[r2SCAN meta-GGA] CaAuGa2 (space group Cmcm, orthorhombic): atomic volume = 19.5 A^3/atom
[r²SCAN+rVV10] FrLiHgPo2 (space group Cmme, orthorhombic): atomic volume = 38.6 A^3/atom
[r2SCAN meta-GGA] MoPd5 (space group Cmmm, orthorhombic): atomic volume = 14.9 A^3/atom
[r2SCAN meta-GGA] KAc2NpO6(O2) (space group P2/m, monoclinic): atomic volume = 16.9 A^3/atom
[r²SCAN+U] NaNpTaO6 (space group P-31c, trigonal): atomic volume = 14.3 A^3/atom
[r2SCAN meta-GGA] TbDyCu2O4 (space group P-3m1, trigonal): atomic volume = 15.4 A^3/atom
[r2SCAN meta-GGA] CaLa3Ag2 (space group Pmc21, orthorhombic): atomic volume = 31.1 A^3/atom
[r2SCAN meta-GGA] Ba2Ag4Ga3Ge (space group P-4m2): atomic volume = 23.5 A^3/atom
[r2SCAN meta-GGA] W3MoAl (space group C2/m, monoclinic): atomic volume = 15.6 A^3/atom
[r²SCAN+rVV10] Na2TlPbCl6 (space group R3): atomic volume = 27.4 A^3/atom
[r2SCAN meta-GGA] BaMgAuGa2 (space group Imm2, orthorhombic): atomic volume = 23.6 A^3/atom
[r2SCAN meta-GGA] LiTlCuF6 (space group P-31c, trigonal): atomic volume = 12.1 A^3/atom
[r²SCAN+rVV10] BaAgPoF (space group P4/nmm, tetragonal): atomic volume = 25.6 A^3/atom
[r2SCAN meta-GGA] Co5Se8 (space group F-43m, cubic): atomic volume = 18.6 A^3/atom
[r2SCAN meta-GGA] LaCu3 (space group Pnma, orthorhombic): atomic volume = 17.5 A^3/atom
[r2SCAN meta-GGA] VPd2Au (space group Cmcm): atomic volume = 15.3 A^3/atom
[r2SCAN meta-GGA] ZrPd (space group Cmcm): atomic volume = 19.0 A^3/atom
[r²SCAN+rVV10] Rb2Zn2SbAs (space group P-6m2): atomic volume = 30.4 A^3/atom
[r²SCAN+rVV10] MFM-300(V) (C16H8O10V2): atomic volume = 19.1 A^3/atom
[r2SCAN meta-GGA] Ce2O(AsO4)2 (space group Cmce, orthorhombic): atomic volume = 16.9 A^3/atom
[r2SCAN meta-GGA] Sr2Pt4BiAs3 (space group P-4m2, tetragonal): atomic volume = 21.4 A^3/atom
[r²SCAN+U] Mg8Mn3O11 (space group R-3m, rhombohedral): atomic volume = 9.8 A^3/atom
[r2SCAN meta-GGA] SrAgZnGe2 (space group I-4m2, tetragonal): atomic volume = 20.9 A^3/atom
[r2SCAN meta-GGA] Dy2ReB6 (space group Pbam, orthorhombic): atomic volume = 10.8 A^3/atom